Calculated properties

Within r2SCAN meta-GGA, trigonal Ta2V2CN (No. 164) is found to have a formation energy of -0.81 eV per atom.
Within DFT (PBEsol), rhombohedral BeCdHg3S5 (No. 160) is found to have a formation energy of -0.38 eV per atom.
Within PBEsol+DMFT, Ti5Ir (Cmmm) is found to have a largest lasting moment of a d shell in the paramagnet of 0.228 μB, a largest instantaneous moment of a d shell of 1.686 μB and a mass enhancement of the quasiparticles of 1.218.
tetragonal LaAuGa6 (No. 123) (ε_biax = -2% in the (100) plane) was studied in DFT (PBEsol) (remark: doubtful), where its energy relative to the unstrained cell equals 6.713 meV/atom.
Within r2SCAN meta-GGA, rhombohedral LiFeSn2O6 (No. 146) (remark: not the ground state) is found to have a lowest optical phonon at the zone centre (negative if imaginary) of 148.3 cm⁻¹.
Within B3PW91, AgCu2PS4 (Pmn21) (-1.6% biaxial strain in the (001) plane) is found to have a theoretical band gap of 2.79 eV.
Within DFT (PBEsol), cubic CsRbS (No. 216) (remark: without LO-TO splitting) is found to have a highest zone-center phonon of 140 cm⁻¹.
Mg2HgZn3Te6 (P3m1) was studied in HSE06 hybrid DFT, where its formation energy equals -0.69 eV per atom.
hexagonal HfSiO4 (No. 186) was studied in GW (G0W0 from HSE06), where its theoretical smallest direct gap equals 7.484 eV.
trigonal RhCu2Al3 (No. 164) was studied in HSE06 hybrid DFT, where its lowest optical phonon at the zone centre (negative if imaginary) equals 110.0 cm⁻¹.
Within r2SCAN meta-GGA, tetragonal Zr2ZnSi (No. 123) is found to have a volume of 18.0 Å³ per atom.
cubic MgScIrSn (No. 216) was studied in r2SCAN meta-GGA, where its volume equals 17.7 Å³ per atom.